Calculated properties

Within r²SCAN, Hf on Al's site in InAl7N8 (Cm) (an ordered alloy, on the 4b site with 4 N neighbours at a mean 1.89 Å) (remark: this charge state isn't settled) is found to have a shortest Hf–N bond length, q = 0 of 2.04 Å and a displacement of Hf from the lattice site in charge state 0 of 0.12 Å.

Within DD-RSH-CAM, Hf on Y's site in YAl3N4 (Cm) (an ordered alloy) is found to have a shortest Hf–N bond length, q = +1 of 1.99 Å, a displacement of Hf from the lattice site in charge state +1 of 0.01 Å, a shortest Hf–N bond length, q = 0 of 2.04 Å and a displacement of Hf from the lattice site in charge state 0 of 0.13 Å.

Within HSE06, a hafnium dopant on a silicon site (Hf$_{Si}$) in beta-Si$_{3}$N$_{4}$ (No. 176) is found to have a shortest Hf–N bond length, q = -4 of 1.92 Å and a displacement of Hf from the lattice site in charge state -4 of 0.60 Å.